Calculated properties

Q: What does r²SCAN give for Ti₁₅Mn₈Co₈Ga (I4mm)?
A: The volume is 13.0 Å³/atom.

Q: What does r²SCAN+D4 give for As2Se3 (C2/m)?
A: The shear modulus is 17 GPa and the Young's modulus is 40 GPa.
As measured, As2Se3 (amorphous) has a shear modulus of 7 GPa. As measured, As2Se3 (amorphous, glass) has a Young's modulus of 18.3 GPa.

Q: What does r²SCAN+rVV10 give for SiO₂ (silica) (P3₁21)?
A: The energy of formation is -3.06 eV/atom.
Experiment gives it a formation enthalpy of -910.94 kJ/mol (alpha, 298 K).

Q: What does r²SCAN+rVV10 give for Ge₃Sb₁₆Se₃₀ (P3m1)?
A: The volume is 34.4 Å³/atom.

Task: estimate the r²SCAN result for Cu₈Si (Fm3̄m).
Answer: density 8.52 g/cm³, energy above competing phases 30 meV/atom, cohesive energy 4.00 eV/atom and states at Fermi level 0.24 per eV per atom

Task: estimate the r²SCAN+U result for FeVO₃ (P2₁/c).
Answer: bulk modulus 220 GPa

Task: estimate the r²SCAN result for FeMoO₄F (C2/c).
Answer: density 3.65 g/cm³, energy above competing phases 7 meV/atom and cohesive energy 5.30 eV/atom

Task: estimate the r²SCAN result for La₂ZrO₅ (Pmmn).
Answer: density 5.76 g/cm³, energy above competing phases 116 meV/atom and cohesive energy 7.12 eV/atom

Q: What does r²SCAN+rVV10 give for MgTeO3 (Cmc21)?
A: The energy of formation is -1.89 eV/atom.

Q: What does r²SCAN+rVV10 give for AsO (P21/c)?
A: The energy of formation is -0.87 eV/atom.

Task: estimate the HSE result for Sr₃LaMo₃O₁₂ (P1̄).
Answer: volume 12.9 Å³/atom

Task: estimate the r²SCAN+rVV10 result for ordered MgSe₀.₆S₀.₄ (P6₃/mmc).
Answer: density 3.65 g/cm³, energy above competing phases 36 meV/atom and cohesive energy 3.86 eV/atom

Q: What does r²SCAN give for YIrO₄ (P2₁/c)?
A: The net moment per magnetic atom with spins free to turn is 0.00 μB.

Q: What does r²SCAN give for Al₃NbO₆ (C2/m) (spin-unpolarized)?
A: The volume is 10.2 Å³/atom.

Task: estimate the r²SCAN+DMFT at 600 K with a fixed double counting result for Ta₂V₆Ru₁₆ZnGe₇ (Fm3̄m) (double counting: fixed, bands: r2scan, kelvin: 600).
Answer: magnetic ions' share of the states at the poorer edge of the gap by DMFT, taken as 0 if there is no gap or a wide band sets it 0.00 %

Task: estimate the r²SCAN result for TiWSn₂ (I4/mmm).
Answer: density 8.83 g/cm³, energy above competing phases 263 meV/atom, cohesive energy 4.72 eV/atom and states at Fermi level 0.68 per eV per atom

Q: What does r²SCAN+rVV10 give for BiGaZrO₅ (I4/mmm)?
A: The volume is 14.9 Å³/atom.

Task: estimate the r²SCAN+DMFT at 600 K with a fixed double counting, paramagnetic result for Hf₂Ti₃Co₈In₃ (Pm3̄m) (double counting: fixed, bands: r2scan, kelvin: 600).
Answer: paramagnet's gap by DMFT 0.0 eV, paramagnet's largest lasting local moment along one axis by DMFT 0.36 μB and largest instantaneous local moment along one axis by DMFT 1.56 μB

Task: estimate the the RPA on two polymorphs result for defect chalcopyrite zinc aluminum selenide.
Answer: correction by the RPA to the energy above the start 0.0 meV per atom and energy above the start by the RPA 0.0 meV per atom

Task: estimate the PBEsol+DMFT at 600 K, paramagnetic result for Fe₂AlO₄ (C2/c).
Answer: largest instantaneous local moment along one axis by DMFT 4.84 μB and paramagnet's largest lasting local moment along one axis by DMFT 4.82 μB

Task: estimate the r²SCANh result for ZrRuO₄ (I4₁md).
Answer: energy of formation -2.38 eV/atom

Q: What does r²SCAN give for Ta₂Cr₄SiC₄P (Pmma)?
A: The energy of formation is -0.31 eV/atom.

Q: What does r²SCAN give for BaAg4O3 (P-6c2)?
A: The volume is 17.0 Å³/atom.

Q: What does GGA-PBEsol give for MgCrSi (P4/nmm)?
A: The net moment is 0.00 μB/atom.